Within optB88-vdW//rev-vdW-DF2, cyclic CH2CH2CH2CH2CH2 adsorbed on the Cu(111) surface (remark: the same calculation in rev-vdW-DF2 missed its lab check on binding energies) is found to have a harmonic free energy of adsorption at 10 Pa (200 °C) of 0.57 eV, a harmonic free energy of adsorption at 10 Pa (300 °C) of 0.79 eV and a harmonic free energy of adsorption at 10 Pa (400 °C) of 1.02 eV.

Within rev-vdW-DF2, CH3I adsorbed on the Si-terminated NbSi2(10-12) surface (remark: this method missed its lab check on binding energies) is found to have a harmonic free energy of adsorption at 10 Pa (200 °C) of 0.44 eV, a harmonic free energy of adsorption at 10 Pa (300 °C) of 0.66 eV and a harmonic free energy of adsorption at 10 Pa (400 °C) of 0.88 eV.

MoOBr3(ads) on Si-terminated MoSi2(112), tetragonal phase was studied in RPBE//rev-vdW-DF2 (remark: the same calculation in rev-vdW-DF2 missed its lab check on binding energies; some starts fell apart, so it may be short-lived), where its harmonic free energy of adsorption at 10 Pa (200 °C) equals -0.42 eV, its harmonic free energy of adsorption at 10 Pa (300 °C) equals -0.11 eV and its harmonic free energy of adsorption at 10 Pa (400 °C) equals 0.20 eV.

CH2NH on Al-terminated θ-CuAl2(001) was studied in r²SCAN+rVV10//rev-vdW-DF2 (remark: the same calculation in rev-vdW-DF2 missed its lab check on binding energies), where its harmonic free energy of adsorption at 10 Pa (200 °C) equals -1.48 eV, its harmonic free energy of adsorption at 10 Pa (300 °C) equals -1.21 eV and its harmonic free energy of adsorption at 10 Pa (400 °C) equals -0.93 eV.

Within optB88-vdW//rev-vdW-DF2, SiBr3N(CH3)2(ads) on Si-terminated WSi2(112), tetragonal phase (remark: the same calculation in rev-vdW-DF2 missed its lab check on binding energies) is found to have a harmonic free energy of adsorption at 10 Pa (200 °C) of 0.38 eV, a harmonic free energy of adsorption at 10 Pa (300 °C) of 0.69 eV and a harmonic free energy of adsorption at 10 Pa (400 °C) of 0.98 eV.

Al(CH3CH(CH2)CH3)2Cl on the Al termination of Al3Ta(110) was studied in r²SCAN+rVV10//rev-vdW-DF2 (remark: the same calculation in rev-vdW-DF2 missed its lab check on binding energies; a pose with a barely broken bond is lower; some starts fell apart, so it may be short-lived), where its harmonic free energy of adsorption at 10 Pa (200 °C) equals -0.44 eV, its harmonic free energy of adsorption at 10 Pa (300 °C) equals -0.14 eV and its harmonic free energy of adsorption at 10 Pa (400 °C) equals 0.16 eV.

H2O adsorbed on the Ir(111) surface was studied in optB88-vdW//rev-vdW-DF2 (remark: the same calculation in rev-vdW-DF2 missed its lab check on binding energies), where its harmonic free energy of adsorption at 10 Pa (200 °C) equals 0.55 eV, its harmonic free energy of adsorption at 10 Pa (300 °C) equals 0.75 eV and its harmonic free energy of adsorption at 10 Pa (400 °C) equals 0.96 eV.

SiHCl3 adsorbed on the Si-terminated CoSi2(111) surface was studied in r²SCAN+rVV10//rev-vdW-DF2 (remark: the same calculation in rev-vdW-DF2 missed its lab check on binding energies), where its harmonic free energy of adsorption at 10 Pa (200 °C) equals 0.78 eV, its harmonic free energy of adsorption at 10 Pa (300 °C) equals 1.02 eV and its harmonic free energy of adsorption at 10 Pa (400 °C) equals 1.25 eV.

Within rev-vdW-DF2, the Hacac/Mo(110) adsorption system (Hacac: acetylacetone (enol)) (remark: this method missed its lab check on binding energies) is found to have a harmonic free energy of adsorption at 10 Pa (200 °C) of -1.08 eV, a harmonic free energy of adsorption at 10 Pa (300 °C) of -0.76 eV and a harmonic free energy of adsorption at 10 Pa (400 °C) of -0.44 eV.

Within RPBE//rev-vdW-DF2, SiH2Cl2 adsorbed on Si-terminated Mo5Si3(110) (remark: the same calculation in rev-vdW-DF2 missed its lab check on binding energies) is found to have a harmonic free energy of adsorption at 10 Pa (200 °C) of 0.76 eV, a harmonic free energy of adsorption at 10 Pa (300 °C) of 1.01 eV and a harmonic free energy of adsorption at 10 Pa (400 °C) of 1.26 eV.

AlCl2I on the Al/Co-terminated (110) surface of CoAl was studied in rev-vdW-DF2 (remark: this method missed its lab check on binding energies; a pose with a barely broken bond is lower; some starts fell apart, so it may be short-lived), where its harmonic free energy of adsorption at 10 Pa (200 °C) equals -1.15 eV, its harmonic free energy of adsorption at 10 Pa (300 °C) equals -0.89 eV and its harmonic free energy of adsorption at 10 Pa (400 °C) equals -0.64 eV.

Within rev-vdW-DF2, adsorbed SiH3F on the Si-terminated (011) facet of PtSi (axes chosen so that b < a < c) (remark: this method missed its lab check on binding energies) is found to have a harmonic free energy of adsorption at 10 Pa (200 °C) of 0.79 eV, a harmonic free energy of adsorption at 10 Pa (300 °C) of 0.99 eV and a harmonic free energy of adsorption at 10 Pa (400 °C) of 1.19 eV.

Within rev-vdW-DF2, CH3Cl* on TiSi2(131) (C54 phase, Si/Ti termination, cell with a < b < c) (remark: this method missed its lab check on binding energies) is found to have a harmonic free energy of adsorption at 10 Pa (200 °C) of 0.17 eV, a harmonic free energy of adsorption at 10 Pa (300 °C) of 0.39 eV and a harmonic free energy of adsorption at 10 Pa (400 °C) of 0.61 eV.

Within RPBE//rev-vdW-DF2, NH3 adsorbed on Ru(10-15) (remark: the same calculation in rev-vdW-DF2 missed its lab check on binding energies) is found to have a harmonic free energy of adsorption at 10 Pa (200 °C) of 0.26 eV, a harmonic free energy of adsorption at 10 Pa (300 °C) of 0.47 eV and a harmonic free energy of adsorption at 10 Pa (400 °C) of 0.68 eV.

BH2Br adsorbed on the W(110) surface was studied in RPBE//rev-vdW-DF2 (remark: the same calculation in rev-vdW-DF2 missed its lab check on binding energies), where its harmonic free energy of adsorption at 10 Pa (200 °C) equals -1.02 eV, its harmonic free energy of adsorption at 10 Pa (300 °C) equals -0.75 eV and its harmonic free energy of adsorption at 10 Pa (400 °C) equals -0.49 eV.

Within optB88-vdW//rev-vdW-DF2, Al(CH3)2Cp adsorbed on Al-terminated γ-TiAl(110) (remark: the same calculation in rev-vdW-DF2 missed its lab check on binding energies; some starts fell apart, so it may be short-lived) is found to have a harmonic free energy of adsorption at 10 Pa (200 °C) of 0.39 eV, a harmonic free energy of adsorption at 10 Pa (300 °C) of 0.69 eV and a harmonic free energy of adsorption at 10 Pa (400 °C) of 0.99 eV.

AlCl on the Al/Rh-terminated (110) surface of RhAl was studied in r²SCAN+rVV10//rev-vdW-DF2 (remark: the same calculation in rev-vdW-DF2 missed its lab check on binding energies), where its harmonic free energy of adsorption at 10 Pa (200 °C) equals -2.38 eV, its harmonic free energy of adsorption at 10 Pa (300 °C) equals -2.14 eV and its harmonic free energy of adsorption at 10 Pa (400 °C) equals -1.91 eV.

Within rev-vdW-DF2, C2H4 on the Al/Sc-terminated (111) surface of Al3Sc (remark: this method missed its lab check on binding energies) is found to have a harmonic free energy of adsorption at 10 Pa (200 °C) of 0.22 eV, a harmonic free energy of adsorption at 10 Pa (300 °C) of 0.47 eV and a harmonic free energy of adsorption at 10 Pa (400 °C) of 0.72 eV.

Within rev-vdW-DF2, Al(N(CH3)2)2Cp adsorbed on Al/Ni-terminated NiAl(110) (remark: this method missed its lab check on binding energies) is found to have a harmonic free energy of adsorption at 10 Pa (200 °C) of -0.79 eV, a harmonic free energy of adsorption at 10 Pa (300 °C) of -0.45 eV and a harmonic free energy of adsorption at 10 Pa (400 °C) of -0.12 eV.

Within optB88-vdW//rev-vdW-DF2, TiCpCl3 adsorbed on Al-terminated Al3Ti(110) (remark: the same calculation in rev-vdW-DF2 missed its lab check on binding energies) is found to have a harmonic free energy of adsorption at 10 Pa (200 °C) of 0.22 eV, a harmonic free energy of adsorption at 10 Pa (300 °C) of 0.48 eV and a harmonic free energy of adsorption at 10 Pa (400 °C) of 0.73 eV.

Ir(acac)(CO)2 adsorbed on Al/Ir-terminated IrAl(110) (acac: acetylacetonate) was studied in RPBE//rev-vdW-DF2 (remark: the same calculation in rev-vdW-DF2 missed its lab check on binding energies), where its harmonic free energy of adsorption at 10 Pa (200 °C) equals 0.56 eV, its harmonic free energy of adsorption at 10 Pa (300 °C) equals 0.87 eV and its harmonic free energy of adsorption at 10 Pa (400 °C) equals 1.17 eV.

CH3Cl adsorbed on the Si-terminated Mo3Si(110) surface was studied in optB88-vdW//rev-vdW-DF2 (remark: the same calculation in rev-vdW-DF2 missed its lab check on binding energies), where its harmonic free energy of adsorption at 10 Pa (200 °C) equals 0.56 eV, its harmonic free energy of adsorption at 10 Pa (300 °C) equals 0.78 eV and its harmonic free energy of adsorption at 10 Pa (400 °C) equals 0.99 eV.

SiCl3F adsorbed on the Si-terminated NiSi2(111) surface was studied in optB88-vdW//rev-vdW-DF2 (remark: the same calculation in rev-vdW-DF2 missed its lab check on binding energies), where its harmonic free energy of adsorption at 10 Pa (200 °C) equals 0.71 eV, its harmonic free energy of adsorption at 10 Pa (300 °C) equals 0.95 eV and its harmonic free energy of adsorption at 10 Pa (400 °C) equals 1.18 eV.

Si2H6 adsorbed on Ru/Si-terminated CsCl-type RuSi(110) was studied in optB88-vdW//rev-vdW-DF2 (remark: the same calculation in rev-vdW-DF2 missed its lab check on binding energies; an adsorbate has partly split), where its harmonic free energy of adsorption at 10 Pa (200 °C) equals -1.22 eV, its harmonic free energy of adsorption at 10 Pa (300 °C) equals -0.94 eV and its harmonic free energy of adsorption at 10 Pa (400 °C) equals -0.67 eV.